Calculated properties

*BH2N(CH3)2 → *BHN(CH3)2 + *H over Mo(111) | RPBE//rev-vdW-DF2 (remark: not checked against measurements) | reaction energy with each species adsorbed separately: -0.29 eV
bare TiN(100), reaction PhSH → SPh* + H* (by S-H scission, with the H going to the surface's N; PhSH = benzenethiol), 1.16 nm² cell | rev-vdW-DF2//r²SCAN+rVV10 (remark: not checked against measurements) | adsorbed-product state energy with respect to the isolated reactants: -1.23 eV
CH4* → CH3* + H* on the Al-terminated Al3Ti(110) surface | optB88-vdW//rev-vdW-DF2 (remark: not checked against measurements) | reaction energy with each species adsorbed separately: 0.49 eV
SiCl3F* → SiCl2F* + Cl* on the Mo/Si-terminated (110) surface of tetragonal MoSi2 | optB88-vdW//rev-vdW-DF2 (remark: not checked against measurements) | reaction energy with each species adsorbed separately: -0.36 eV
Pt(111) with 3.7×10¹⁴ cm⁻² Cl adsorbed on the terrace, etch step *PtCl3 + *Cl → PtCl4(g) (the Pt is an adatom, and takes Cl from the terrace), 1.07 nm² supercell | r²SCAN+rVV10 (remark: not checked against measurements; its electronic state is in doubt; the open-shell product is less sure) | reaction energy to the separated products: 4.69 eV | desorption energy (E_des) of the gas-phase product: 4.60 eV | desorption energy of the gaseous product relative to its most stable adsorbed state found: 4.83 eV
the reaction Al(CH3)Br* → AlBr* + CH3* on Al-terminated γ-TiAl(110) | rev-vdW-DF2 (remark: this method puts whole depositions too far uphill) | reaction energy with each species adsorbed separately: 0.38 eV
reaction Mo(N(CH3)2)2(NH2)* → Mo(N(CH3)2)2* + NH2* on Mo/N-terminated β-Mo2N(001) | RPBE//rev-vdW-DF2 (remark: this method puts whole depositions too far uphill) | reaction energy with each species adsorbed separately: 0.28 eV
methylated a-SiO2 (SiOCH model) with 2.8 Si-CH3 and 1.4 OH per nm², reaction [C4H12NSi]* + Ru(PhEt)(Et-chd) → [C4H12NSi]Ru(PhEt)* + Et-chd (Ru(PhEt)(Et-chd) = (1-ethyl-1,4-cyclohexadiene)(ethylbenzene)ruthenium) at a full inhibitor layer of bis(dimethylamino)dimethylsilane (bound by SiMe2(NMe2)2 + H* → SiC4H12N* + C2H7N; 0.7 per nm²), surface cell area 1.45 nm² | r²SCAN+rVV10 (remark: not checked against measurements; one patch of a glass that a learned potential made; other bonds change too; the slab may have a lower form) | reaction energy from the separated reactants to the separated products: 1.75 eV
amorphous Si3N4 with 4.3×10¹⁴ cm⁻² NH2 and 4.3×10¹⁴ cm⁻² NH, reaction [C2H3O2]* + Ru(tmm)(CO)3 → [C2H3O2]Ru(tmm)(CO)2* + CO (Ru(tmm)(CO)3 = tricarbonyl(trimethylenemethane)ruthenium) at a full inhibitor layer of acetic acid (bound by AcOH + NH2* → C2H3O2* + NH3; 4.3 per nm²), less one molecule per cell,, surface cell area 1.16 nm² | rev-vdW-DF2//r²SCAN+rVV10 (remark: not checked against measurements; its edge-sharing tetrahedra may be unusually reactive; one patch of a glass that a learned potential made; the slab has a lower form) | adsorbed-product state energy with respect to the isolated reactants: 0.73 eV | reaction energy from the separated reactants to the separated products: 1.00 eV
otherwise clean Si0.75Ge0.25(001)-(2×1) strained to the Si lattice constant (−1.0%), reaction Cl* + H* → HCl(g) (recombinative desorption) at neighbouring atoms of two dimers in one row (Si-Cl and Si-H), 2.36 nm² supercell | HSE06-D3(BJ)//r²SCAN+rVV10 (remark: not checked against measurements; one random arrangement of the alloy) | reaction energy to the separated products: 2.54 eV | reaction energy, final state = products on the surface before desorption: 2.12 eV | E_des of the gaseous product: 0.43 eV
reaction Ru(acac)2(CO)2* + H* → Ru(acac)(CO)2* + Hacac* on Al-terminated RuAl(100), Hacac: acetylacetone (enol), acac: acetylacetonate | r²SCAN+rVV10//rev-vdW-DF2 (remark: this method puts whole depositions too far uphill) | reaction energy with each species adsorbed separately: -2.19 eV
the reaction CH2CNCH2* → CH2CN* + CH2* on Si-terminated NiSi2(111) | r²SCAN+rVV10//rev-vdW-DF2 (remark: not checked against measurements) | reaction energy with each species adsorbed separately: 0.08 eV